{"compound": "monoclinic Zr2PtGe(010) surface", "space_group": "P2_1/m", "system": "film thickness 7.8 Å", "method": "vdW-DF3-opt1", "workfunction [eV]": 4.03}
{"compound": "cubic Ti6CSb2(111) surface", "space_group": "Fm-3m", "system": "film thickness 19.1 Å", "method": "r2SCAN+D3(BJ)+SOC", "workfunction [eV]": 4.01}
{"compound": "CaLaSi2", "system": "(001)-oriented slab, about 13 Å thick, orientation given in the ordered crystal's axes, with germanium in place of the outermost silicon", "method": "r2SCAN", "workfunction [eV]": 3.68}
{"compound": "trigonal Ni2H(10-11) surface", "space_group": "P-3m1", "system": "film thickness 9.6 Å", "method": "PBEsol", "workfunction [eV]": 5.10}
{"compound": "tetragonal PtCuGa4(101) surface", "space_group": "P4/mmm", "system": "film thickness 13.5 Å", "method": "r2SCAN", "workfunction [eV]": 4.40}
{"compound": "MnCo4", "space_group": "I4/m", "system": "(101) surface, 8.7 Å film", "method": "HSE06", "workfunction [eV]": 3.93}
{"compound": "tetragonal Ba4Mg5Y(110) surface", "space_group": "P4/mmm", "system": "film thickness 8.7 Å", "method": "optB88-vdW", "workfunction [eV]": 1.47}
{"compound": "orthorhombic Ti3W(001) surface", "space_group": "Cmcm", "system": "film thickness 8.8 Å", "method": "HSE06", "workfunction [eV]": 4.31}